DFT results

crystal  space group  theory  result
Bi<sub>5</sub>Pt<sub>2</sub>Ba<sub>4</sub>  P2/m, #10  r2SCAN+rVV10  average net Bader charge per Ba atom 1.28 e; average net Bader charge per Pt atom -1.05 e; average net Bader charge per Bi atom -0.60 e
SrAlO<sub>4</sub>B  Pccn, #56  DFT-r2SCAN  mean Sr Bader volume 17.1 Å^3; mean Al Bader volume 3.5 Å^3; mean B Bader volume 1.7 Å^3; mean O Bader volume 17.8 Å^3
VO(SeO<sub>3</sub>)·H<sub>2</sub>O  P-1, #2  r2SCAN+U+rVV10  electron band mass 4.30 m_0
Cr<sub>4</sub>Nb<sub>2</sub>Si<sub>3</sub>C<sub>3</sub>  C2/c, #15  DFT-r2SCAN  maximum ρλ over the transport axes 24.0 ×10⁻¹⁶ Ω m²
Sc<sub>4</sub>P<sub>3</sub>  I-43d, #220  DFT-r2SCAN  electron occupation of the 3d subshell per scandium atom 2.0; scandium 3d band centre (filled states only, Fermi level at zero) -2.48 eV; electron occupation of the 3p subshell per phosphorus atom 4.0; phosphorus 3p band centre (filled states only, Fermi level at zero) -3.63 eV
SbAsTe<sub>3</sub>  C2/m, #12  r2SCAN+rVV10  electron occupation of the 4p subshell per arsenic atom 3.1; As 4p-band center vs. VBM (occupied states) -3.89 eV; electron occupation of the 5s subshell per tellurium atom 1.9; Te 5s-band center vs. VBM (occupied states) -11.18 eV; electron occupation of the 5p subshell per tellurium atom 4.2; Te 5p-band center vs. VBM (occupied states) -2.78 eV
Ti8Ga4CN3  P-3m1  DFT-r2SCAN  electric field gradient V<sub>zz</sub> at C 0.30 ×10²¹ V/m²; C-site field-gradient asymmetry parameter 0.00
ZnPd<sub>2</sub>Y<sub>3</sub>  P-3m1, #164  DFT-r2SCAN  mean Y Bader volume 16.2 Å^3; mean Pd Bader volume 28.9 Å^3; mean Zn Bader volume 24.6 Å^3
CoCu<sub>2</sub>AgF<sub>8</sub>  P1, #1  r2SCAN+U+rVV10  stiffness coefficient c<sub>24</sub> 15.0 GPa; stiffness coefficient c<sub>25</sub> 4.5 GPa; stiffness coefficient c<sub>26</sub> -6.8 GPa; stiffness coefficient c<sub>34</sub> -4.5 GPa; stiffness coefficient c<sub>35</sub> 18.6 GPa; stiffness coefficient c<sub>36</sub> -8.6 GPa
Zn<sub>2</sub>Cu<sub>3</sub>La  Cmcm, #63  DFT-r2SCAN  unscreened Drude plasma energy 3.69 eV; lowest principal unscreened plasma frequency 3.23 eV; first (lowest) plasmon energy 11.93 eV; −ε′/ε″ (633 nm) 0.42; solar absorptance of an opaque sample 33 %; visible light transmittance of a 10 nm film 27 %
Pt<sub>2</sub>Ti<sub>2</sub>Y  I4/mmm, #139  DFT-r2SCAN  DOS(E<sub>F</sub>) 0.76 per eV per atom
Tl3BiPu2Te6  C2/m  r2SCAN+rVV10  distance between the nearest plutonium and tellurium atoms 3.14 Å; distance between the nearest bismuth and tellurium atoms 3.15 Å; distance between the nearest thallium and tellurium atoms 3.41 Å